First-principles data

We ran HSE03 on Sn₂Se₃(010) [Pnma, orthorhombic] (4.0 Å film) and found that its calculated smallest direct gap is 2.582 eV.
We ran HSE06 on AlCrF₆ [R-3, rhombohedral] and found that its volume is 11.8 Å³ per atom.
When a 2D sheet of In₂Sb₂Se₃Te₃ [P1, triclinic] (1 layer) is calculated with TM, the density of states within about 0.2 eV of the Fermi level is 0.331 states/eV per atom.
We ran MACE-MPA-0 (machine-learned potential) on V3Mo2Cr4 [P-3m1] and found that its shear modulus (Hill average) is 72.94 GPa, its Young's modulus (Hill average) is 200.5 GPa, its elastic constant C11 is 354.1 GPa, its elastic constant C12 is 205.6 GPa, its elastic constant C13 is 233.0 GPa and its elastic constant C33 is 336.5 GPa.
When a sheet of TaFeTe2 [P3m1] (2 layers) is calculated with rVV10, the work function is 4.46 eV.
When Al₄GaP₂As₃ [Imm2, orthorhombic] is calculated with PBEsol, the static permittivity is 11.7.
We ran optB88-vdW on Pb substituting for Sn (Pb_Sn) (site 2 of 2) in Sn₃Ge₂Se₁₀ [P-3m1, trigonal] (1 in 9) and found that its density of states within about 0.4 eV of the Fermi level is 0.408 states/eV per atom.
We ran AM05 on a neutral Y-on-Nb antisite in YNbAsO [P4/nmm] (32-atom cell) and found that its density of states within about 0.4 eV of the Fermi level is 0.426 states/eV per atom.
When a neutral Ga vacancy in In9Ga2Sn [Pmmm] (24-atom cell, from the pure elements) is calculated with HSE06 (remark: doubtful: it includes the strain energy of another functional's geometry), the defect formation energy is 0.07 eV.
We ran HSE06 on Al₂Cu₄Ag(100) [I4/mmm, tetragonal] (6.0 Å film) and found that its calculated band gap is 0.00 eV.
When IrSr₂(110) [Fm-3m, cubic] (10.1 Å film) is calculated with rev-vdW-DF2, the calculated band gap is 0.00 eV.
When β-MoSi₂ is calculated with HISS, the calculated widest gap near the Fermi level is 0.683 eV and the calculated gap between filled and empty levels is 0.683 eV.
We ran PBEsol on RhTiAs [F-43m, cubic] and found that its calculated band gap is 0.82 eV.
We ran r²SCAN on CuAg₃(100) [P4/nmm, tetragonal] (5.7 Å film) and found that its density of states within about 0.2 eV of the Fermi level is 0.276 states/eV per atom.
When the (100) surface of InGa2N2As [Imm2] (3.4 Å film) is calculated with PBEsol, the electron affinity is 3.98 eV.
We ran HSE06 on Ga₃ZnCo₄(110) [P4/mmm, tetragonal] (10.0 Å film) and found that its work function is 4.69 eV.